Simulation summary

Ti-doped monoclinic HfO2 (P21/c) with 25% of cation sites substituted, zero stress, one Hf24Ti8O64 special quasirandom structure (SQS) by r²SCAN+rVV10 (remark: not checked against measurements) -> minimum pseudocubic lattice parameter 5.018 Å, intermediate pseudocubic lattice parameter 5.110 Å, longest pseudocubic lattice parameter 5.223 Å
the gas-phase reaction Ge(hfac)2 + H2O → Ge(OH)(hfac) + Hhfac, hfac: hexafluoroacetylacetonato by ωB97M-V//PBE0-D3(BJ) (remark: not checked against measurements) -> enthalpy of reaction at 298 K 26.7 kJ mol⁻¹, G(products) − G(reactants) at 298 K and 1 bar 13 kJ mol⁻¹, G(products) − G(reactants) at 500 K and 1 bar 1 kJ mol⁻¹, G(products) − G(reactants) at 700 K and 1 bar -11 kJ mol⁻¹
gas-phase reaction P(OtBu)3 → P(OH)(OtBu)2 + Me2C=CH2 by r²SCAN-D4//PBE0-D3(BJ) (remark: not checked against measurements) -> one-step activation enthalpy at 298 K 184.8 kJ mol⁻¹
Sn + La system (two neutral atoms in free space), lowest electronic state found, relative to the separated-atom limit by scalar-relativistic CCSD(T) (remark: not checked against measurements; less sure, as one determinant describes the pair poorly) -> V(r = 1.8 Å) 14.72 eV, V(r = 2 Å) 5.790 eV
amorphous indium gallium zinc oxide with an atomic ratio of In:Ga:Zn = 1:3:2, Ga atom (bonded to 4 O; 3.43 Å from the defect) at an O vacancy holding one H (charge +1; as H on metal; the missing O was bonded to 1 In, 1 Ga and 2 Zn; nearest metals Ga at 1.7 Å, Zn at 2.1 Å, Zn at 2.3 Å, In at 2.8 Å and Ga at 3.5 Å) by LAK on r²SCAN geometries (remark: such values missed their lab check; a learned potential made the glass) -> gallium-71 quadrupolar coupling C_Q 18.1 MHz
Co (space group Fm-3m), Ti on Co's site by DFT (PBEsol) (remark: the same calculation in RPBE missed its lab check) -> Ω_rel 2.9 Å³, strain derivative of the formation energy under tensile biaxial strain in the (111) plane -64 meV/%, formation energy change per unit tensile strain under [100] uniaxial stress -12 meV/%
amorphous indium gallium zinc oxide with an atomic ratio of In:Ga:Zn = 2:1:1, O atom (bonded to 2 In and 1 Ga; 3.42 Å from the defect) at an O vacancy holding one H (charge +1; as H on metal; the missing O was bonded to 3 In and 1 Zn; nearest metals Zn at 1.9 Å, In at 2.1 Å, In at 2.5 Å, In at 2.6 Å and Zn at 3.5 Å) by LAK on r²SCAN geometries (remark: such values missed their lab check; a learned potential made the glass) -> ¹⁷O C_Q 3.74 MHz
gas-phase dissociation SiMe3(NiPr2) → SiMe2(NiPr2) + CH3 by B2GP-PLYP-D3(BJ)//ωB97X-D3(BJ) (remark: not checked against measurements) -> bond dissociation energy at 0 K 3.76 eV
a-HfO2/a-In3GaZn2O8 stack, In atom (bonded to 7 O at 2.08 to 2.48 Å; 4.8 Å into the amorphous In3GaZn2O8 from the interface) in a stack by r²SCAN ΔSCF on HSE06 geometries (remark: atoms' shifts narrowly missed their lab check; one small model of the interface) -> EB − ⟨EB⟩ for In 3d (average taken inside the amorphous In3GaZn2O8) -0.36 eV
interstitial H in a stack of orthorhombic Hf0.5Zr0.5O2 between TiN(111) electrodes with 5.6 more O per nm², N = 6.3×10¹³ cm⁻², 2.5 Å from the electrode's outermost plane at interface 1 by hybrid DFT (HSE06) (remark: one site in one model; run without spin) -> Bader electron transfer from the defect to the electrode -0.41, QTAIM atomic charge of H -0.55 e
a-MoO3 surface (4.1 OH nm⁻²) representing the native oxide of molybdenum, tetrakis(dimethylamido)molybdenum adsorbed, slab cell with a surface area of 1.46 nm² by r²SCAN+rVV10 (remark: one patch of a glass that a learned potential made) -> closest approach of the molecule's Mo to any surface O atom 2.00 Å, net Bader charge on the adsorbed molecule 1.54 e
monoclinic HfO2 (space group P21/c), silicon–copper defect pair (Si_Hf–Cu_i), most stable configuration of each charge state by DD-r²SCAN (remark: not checked against measurements) -> Ω_rel for q = +1 with EF at the valence-band maximum -1.7 Å³, trace of the relaxation volume tensor for q = +1, EF at the CBM -0.5 Å³, strain derivative of the defect formation energy, dE_f/dε, for biaxial tension in the (001) plane, q = +1, EF at the VBM 188 meV/%, linear coefficient of E_f(ε) for uniaxial stress in the [100] direction, ε > 0 in tension, charge state +1, εF at the VBM 89 meV/%
(101) face of alpha-cristobalite SiO2 carrying 4.9 hydroxyls per square nanometre as single silanols, surface O atom (bonded to Si, and to Si of the adsorbate; 0.1 Å above the adsorbate-free surface's top heavy atom) beside the adsorbed product of the step O-SiMe2(NMe2)* + H → O-SiMe(NMe2)* + CH4 (earlier: SiMe2(NMe2)2 binds at O-H and loses NMe2 as HNMe2), areal coverage of 0.61 per square nanometer by r²SCAN ΔSCF on r²SCAN+rVV10 geometries (remark: its lab check passed, but had no case like this; the product may have lower forms) -> O 1s binding energy (referenced to the vacuum level of the adsorbate-free surface, calibrated to one measured line) 537.67 eV, O 1s relative binding energy (substrate line set to zero) -0.30 eV, O 1s XPS shift due to initial-state effects, measured from the substrate's own peak -0.11 eV, final-state (screening) contribution to the O 1s binding energy shift from the substrate line -0.19 eV
calcium- and tantalum-codoped wurtzite GaN, with 33.3% and 16.7% of cation sites occupied, respectively, zero stress, one Ga24Ca16Ta8N48 special quasirandom structure (SQS), single-domain by hybrid DFT (HSE06) (remark: not checked against measurements) -> elastic modulus C11 158 GPa, elastic modulus C12 76 GPa, elastic modulus C13 66 GPa, elastic modulus C33 84 GPa, elastic modulus C44 43 GPa
solid Cd(C11H22N2PSSe)2 (C11H22N2PSSe has SMILES CC(C)P(=S)(N=C([Se-])N1CCCC1)C(C)C), molecular crystal, space group P-1, 2 formula units per primitive cell, an ordered model of a disordered crystal by PBE0-D4//rev-vdW-DF2 (remark: the same calculation in rev-vdW-DF2 missed its lab check on differences between like compounds) -> static energy of sublimation ΔE_sub, phonons and molecular vibrations excluded 205.0 kJ mol⁻¹, enthalpy of sublimation at 298 K, estimated as the static sublimation energy minus 2RT 200.0 kJ mol⁻¹, static sublimation energy (D4 dispersion term only) 219.9 kJ mol⁻¹
the gas-phase ligand exchange Al(C2H5)3 + SiH2Cl2 → Al(C2H5)2Cl + SiH2ClCH2CH3 by CCSD(T)//ωB97X-D3(BJ) (remark: not checked against measurements) -> ΔH_rxn at 298 K -96.4 kJ mol⁻¹
gas-phase reaction TiCl3Br → TiCl2Br + Cl by r²SCAN-D4//PBE0-D3(BJ) -> BDE at 298 K 404.3 kJ mol⁻¹
gas-phase reaction ZrCl3(Me-amd) → ZrCl2(Me-amd) + Cl, Me-amd: N,N'-dimethylacetamidinato by a collision-limit estimate on ωB97M(2)//PBE0-D3(BJ) (remark: not checked against measurements) -> log10 of an upper bound on the high-pressure rate constant in s⁻¹ at 200 °C -34.6, log10 of an upper bound on the high-pressure rate constant in s⁻¹ at 300 °C -25.7, log10 of an upper bound on the high-pressure rate constant in s⁻¹ at 400 °C -19.5
Ga2O3 in the amorphous phase, O atom (bonded to 3 Ga at 1.86 to 1.89 Å), undefected host, quenched structure no. 4 by r²SCAN with semicore states (remark: such values missed their lab check; a learned potential made the glass) -> ¹⁷O C_Q 5.73 MHz
β-phase Si3N4(0001) with surface group densities of 6.0 nm⁻² (OH) and 6.0 nm⁻² (NH), reaction O-H* + SiMe3(NMe2) → O-SiMe3* + HNMe2 (first ligand exchange), lateral cell area of 1.50 nm² by HSE06-D3(BJ)//r²SCAN+rVV10 (remark: r2SCAN+rVV10 missed its lab check on barriers) -> transition-state energy relative to the adsorbed state 0.63 eV, transition-state energy relative to the separated reactants -0.34 eV, ΔE‡_rev (adsorbed products) 1.59 eV, maximum uphill energy along the full pathway through desorption, from any state to any later one 0.91 eV
YNiSi3 (space group Cmmm), r2SCAN structure, axes a < c < b by DFT (PBEsol) -> ⟨vF⟩ 6.86 ×10⁵ m/s
the reaction AlH3Br* → AlH3* + Br* on Al-terminated γ-TiAl(110) by optB88-vdW//rev-vdW-DF2 (remark: this method puts whole depositions too far uphill; a bond is so stretched that an adsorbate may be little more than its pieces) -> ΔE of reaction with adsorbates at infinite separation 0.56 eV
the aqueous oxidation of the Ge-H bond of GeH3-H by HO2⁻, 3 further explicit waters, etchant at 1 mol/L, one-step oxidation by DLPNO-CCSD(T)/CBS//B3LYP-D4 plus ωB97M-V/SMD solvation (remark: this method missed its lab check) -> reactant-complex free energy at 25 °C, referenced to the free reactants 16.3 kJ mol⁻¹, Gibbs energy of the transition state relative to the separated reactants (Ge-O forms, H-O forms, Ge-H breaks, O-O breaks and H transfer, 25 °C) 117.4 kJ/mol, free energy of the product complex with respect to the isolated reactants at 25 °C -350.4 kJ mol⁻¹
tetragonal (P42/nmc) Hf0.5Zr0.5O2 with Sc on 6.25% of the cation sites and W on 3.12% of the cation sites, stress-free, one quasi-random Zr15Hf14Sc2WO64 cell by hybrid DFT (HSE06) (remark: not checked against measurements) -> minimum pseudocubic lattice parameter 5.066 Å, intermediate pseudocubic lattice parameter 5.067 Å, longest pseudocubic lattice parameter 5.194 Å
the gas-phase dissociative electron attachment e⁻ + SnCl(OMe) → Sn(OMe)⁻ + Cl by CCSD(T)//ωB97X-D3(BJ) (remark: not checked against measurements) -> thermochemical threshold at 0 K 3.20 eV
Rh, substitutional tin impurity by DFT (PBEsol) (remark: this method missed its lab check) -> Ω_rel 5.4 Å³, strain derivative of the formation energy under tensile biaxial strain in the (111) plane -146 meV/%, formation energy change per unit tensile strain under [100] uniaxial stress -39 meV/%
InGaZnO4 (amorphous, low density, 5.24 g/cm³), O atom (bonded to 2 In and 2 Zn; to 2 In and 1 Zn without the defect; 2.48 Å from the defect) at an O vacancy holding one H (charge -1; as H on metal; the missing O was bonded to 1 In, 1 Ga and 1 Zn; nearest metals In at 1.5 Å, Ga at 1.7 Å, Zn at 1.9 Å, Zn at 3.4 Å and Zn at 3.4 Å) by HSE06 on r²SCAN geometries (remark: such values missed their lab check; a learned potential made the glass; metals trap two of the electrons, and in HSE06 such forms are almost never as stable as charge +1) -> ¹⁷O C_Q 3.52 MHz
MoO2Cl2* on rutile SnO2(110) fluorinated with 4.7 on-top and 4.7 bridging F per nm², molecularly adsorbed at 0.78 per nm² by r²SCAN+rVV10 (remark: at best metastable, as a reacted form is lower in r2SCAN+rVV10) -> E_def,surf 1.26 eV, E_def(adsorbate) 1.10 eV, interaction energy of the deformed adsorbate and surface -3.09 eV, nonlocal vdW term of the adsorption energy -0.42 eV, ΔZPVE upon adsorption 0.04 eV, highest harmonic wavenumber of the adsorbate 1045 cm⁻¹
intermediate in the aqueous cleavage of the Si-Br bond of Si(SiH3)3-Br (a cluster model of silicon after a halogen's etch) by water, 3 further explicit waters, in pure water, associative path; at this point: adduct by ωB97M-V/SMD//B3LYP-D4 -> Si-Br WBO (bond to leaving group) 0.28, intrinsic atomic orbital (IAO) charge on the Si center 0.33 e, leaving Br atom charge (IAO) -0.68 e, Si-O Wiberg bond order (new bond) 0.47
Si, bismuth–nitrogen defect pair (Bi_Si–N_i), q = 0, point group Cs by HSE06 at r²SCAN's lattice -> mean bond length d_N–Si from the defect N to its 3 nearest Si atoms (64-atom host supercell, 1×1×1 k-mesh) 1.730 Å
gaseous YF2, name: yttrium difluoride by ωB97M-V//ωB97X-D3(BJ) (remark: not checked against measurements) -> VIE 6.50 eV, vertical electron affinity 1.15 eV, adiabatic electron affinity 1.19 eV, negative-ion vertical detachment energy 1.23 eV
SnO2 (P42/mnm) at a substitutional Hf doping level of 8.6×10²⁰/cm³ (3.12% of Sn positions), periodic array of neutral dopants, at the undoped r2SCAN lattice, site symmetry mmm by DFT (r2SCAN) (remark: not checked against measurements) -> mean nearest-neighbour distance of hafnium 2.071 Å, shortest bond length around Hf 2.068 Å, longest bond length around Hf 2.072 Å, deviation of the hafnium position from the ideal site 0.00 Å, mean undoped-host bond length at the substitution site 2.064 Å